First-principles data

r2SCAN+rVV10 with HSE06 band edges predicts that monolayer MoSSe (S side down) on VS2 (remark: this method failed a lab check: a barrier's change between two contacts, against spectra) has an electron barrier of 1.11 eV and a hole barrier of 0.839 eV.

r2SCAN+rVV10 with HSE06 band edges gives the Ir(111)/LiCl(001) interface an electron barrier of 4.49 eV.

r2SCAN+rVV10 with HSE06 band edges predicts that the hexagonal Zr(10-10)/monoclinic ZnV<sub>2</sub>O<sub>6</sub>(001) interface (remark: this method failed a lab check: a barrier's change between two metals on one substrate) has an electron barrier of 0.469 eV and a hole barrier of 3.11 eV.

r2SCAN+rVV10 with HSE06 band edges predicts that Fm-3m Au(111) on I41/a CaMoO4(101), fit 2 (remark: this method failed a lab check: a barrier's change between two metals on one substrate) has an electron barrier of 2.38 eV and a hole barrier of 2.44 eV.

r2SCAN+rVV10 with HSE06 band edges predicts that the orthorhombic PtGe(011)/orthorhombic GeSe(100) interface (remark: this method failed a lab check: a barrier's change between two metals on one substrate) has an electron barrier of 0.734 eV and a hole barrier of 0.598 eV.

r2SCAN+rVV10 with HSE06 band edges predicts that the AlB2-type YbSi<sub>2</sub>(11-20)/cubic SrF<sub>2</sub>(111) interface (remark: this method failed a lab check: a barrier's change between two metals on one substrate) has an electron barrier of 3.04 eV and a hole barrier of 6.03 eV.

r2SCAN+rVV10 with HSE06 band edges predicts that P213 RhSi(111) on I41/amd HfSiO4(100) (remark: this method failed a lab check: a barrier's change between two metals on one substrate) has an electron barrier of 2.71 eV and a hole barrier of 4.58 eV.

r2SCAN+rVV10 with HSE06 band edges predicts that the 3C-Ag(100)/monoclinic MgGeO<sub>3</sub>(110) interface (remark: this method failed a lab check: a barrier's change between two metals on one substrate) has an electron barrier of 0.448 eV and a hole barrier of 4.14 eV.

r2SCAN+rVV10 with HSE06 band edges predicts that the rock-salt NbN(100)/cubic SrTiO<sub>3</sub>(100) interface (remark: this method failed a lab check: a barrier's change between two metals on one substrate) has an electron barrier of 0.0721 eV and a hole barrier of 3.26 eV.

r2SCAN+rVV10 with HSE06 band edges gives WS<sub>2</sub> monolayer supported on Ta(111) (remark: this method failed a lab check: a barrier's change between two contacts, against spectra) an electron barrier of 0.631 eV and a hole barrier of 1.43 eV.

r2SCAN+rVV10 with HSE06 band edges predicts that the orthorhombic Nb<sub>5</sub>B<sub>6</sub>(010)/orthorhombic TlF(100) interface (remark: this method failed a lab check: a barrier's change between two metals on one substrate) has an electron barrier of 0.602 eV and a hole barrier of 2.89 eV.

r2SCAN+rVV10 with HSE06 band edges gives P42/mnm RuO2(101) on P-3m1 Pr2O2Se(0001) (remark: this method failed a lab check: a barrier's change between two metals on one substrate; 4f levels left out) an electron barrier of 2.25 eV and a hole barrier of 0.748 eV.

r2SCAN+rVV10 with HSE06 band edges predicts that the rhombohedral PdCoO<sub>2</sub>(01-12)/cubic KZnF<sub>3</sub>(110) interface (remark: this method failed a lab check: a barrier's change between two metals on one substrate) has an electron barrier of 2.03 eV and a hole barrier of 4.35 eV.

r2SCAN+rVV10 with HSE06 band edges predicts that the orthorhombic YSi(010)/body-centered cubic Ag<sub>3</sub>PO<sub>4</sub>(110) interface (remark: this method failed a lab check: a barrier's change between two metals on one substrate) has an electron barrier of 0.369 eV and a hole barrier of 1.40 eV.

r2SCAN+rVV10 with HSE06 band edges predicts that Fm-3m ZrN(100) on Fd-3m C(111), fit 3 (remark: this method failed a lab check: a barrier's change between two metals on one substrate) has an electron barrier of 4.19 eV and a hole barrier of 1.12 eV.

r2SCAN+rVV10 with HSE06 band edges predicts that the ε-Ni<sub>3</sub>N(11-21)/tetragonal TeO<sub>2</sub>(100) interface (remark: this method failed a lab check: a barrier's change between two metals on one substrate) has an electron barrier of 1.71 eV and a hole barrier of 2.41 eV.

r2SCAN+rVV10 with HSE06 band edges predicts that GeS monolayer supported on Ag(111) (remark: this method failed a lab check: a barrier's change between two contacts, against spectra) has an electron barrier of 0.903 eV and a hole barrier of 1.50 eV.

r2SCAN+rVV10 with HSE06 band edges gives Fm-3m Rh(100) on C2/m Ga2O3(100) (remark: this method failed a lab check: a barrier's change between two metals on one substrate) an electron barrier of 0.641 eV and a hole barrier of 3.53 eV.

r2SCAN+rVV10 with HSE06 band edges gives Au(111) on Bi2O3(010) (bismite structure) an electron barrier of 1.71 eV.

r2SCAN+rVV10 with HSE06 band edges predicts that the orthorhombic Hf<sub>3</sub>AlN(001)/tetragonal CuGaTe<sub>2</sub>(103) interface (remark: this method failed a lab check: a barrier's change between two metals on one substrate) has an electron barrier of 0.597 eV and a hole barrier of 0.603 eV.

r2SCAN+rVV10 with HSE06 band edges predicts that the trigonal PtSe<sub>2</sub>(0001)/orthorhombic Sc<sub>2</sub>Se<sub>3</sub>(001) interface (remark: this method failed a lab check: a barrier's change between two metals on one substrate) has an electron barrier of 0.845 eV and a hole barrier of 0.404 eV.

r2SCAN+rVV10 with HSE06 band edges gives P-3m1 PdTe2(0001) on Fm-3m MgO(100) (remark: this method failed a lab check: a barrier's change between two metals on one substrate) an electron barrier of 4.62 eV and a hole barrier of 2.07 eV.

r2SCAN+rVV10 with HSE06 band edges predicts that the tetragonal WSi<sub>2</sub>(110)/monoclinic LaNbO<sub>4</sub>(010) interface, lattice match 2 (remark: this method failed a lab check: a barrier's change between two metals on one substrate) has an electron barrier of 0.733 eV and a hole barrier of 4.53 eV.

r2SCAN+rVV10 with HSE06 band edges predicts that the tetragonal TiAl<sub>3</sub>(001)/rhombohedral CaCN<sub>2</sub>(01-12) interface (remark: this method failed a lab check: a barrier's change between two metals on one substrate) has an electron barrier of 1.69 eV and a hole barrier of 3.16 eV.

r2SCAN+rVV10 with HSE06 band edges gives the CrSi2-type TaGe<sub>2</sub>(0001)/hexagonal CuI(0001)A interface (remark: this method failed a lab check: a barrier's change between two metals on one substrate) an electron barrier of 1.64 eV and a hole barrier of 0.957 eV.

r2SCAN+rVV10 with HSE06 band edges gives the tetragonal NbAs(001)/hexagonal ZnO(11-20) interface (remark: this method failed a lab check: a barrier's change between two metals on one substrate) an electron barrier of -0.0314 eV and a hole barrier of 2.55 eV.

r2SCAN+rVV10 with HSE06 band edges gives the hexagonal HfB<sub>2</sub>(10-11)/monoclinic Bi<sub>2</sub>Se<sub>3</sub>O<sub>10</sub>(110) interface (remark: this method failed a lab check: a barrier's change between two metals on one substrate) an electron barrier of 1.42 eV and a hole barrier of 3.27 eV.

r2SCAN+rVV10 with HSE06 band edges gives the hexagonal LaCu<sub>2</sub>(10-11)/palmierite-type Ba<sub>3</sub>V<sub>2</sub>O<sub>8</sub>(01-12) interface (remark: this method failed a lab check: a barrier's change between two metals on one substrate) an electron barrier of 0.551 eV and a hole barrier of 4.79 eV.

r2SCAN+rVV10 with HSE06 band edges gives the face-centered cubic Al(111)/orthorhombic Ca<sub>2</sub>Ge(001) interface (remark: this method failed a lab check: a barrier's change between two metals on one substrate) an electron barrier of 0.627 eV and a hole barrier of 0.0677 eV.

r2SCAN+rVV10 with HSE06 band edges gives Pm-3m MgAu(111) on P6322 BaAl2O4(0001) (remark: this method failed a lab check: a barrier's change between two metals on one substrate) an electron barrier of 0.454 eV and a hole barrier of 5.18 eV.

r2SCAN+rVV10 with HSE06 band edges predicts that the face-centered cubic Au(111)/cubic SrO(100) interface (remark: this method failed a lab check: a barrier's change between two metals on one substrate) has an electron barrier of 3.15 eV and a hole barrier of 1.62 eV.

r2SCAN+rVV10 with HSE06 band edges predicts that the hexagonal YCu<sub>5</sub>(10-10)/wolframite-type InNbO<sub>4</sub>(010) interface (remark: this method failed a lab check: a barrier's change between two metals on one substrate) has an electron barrier of 0.513 eV and a hole barrier of 4.36 eV.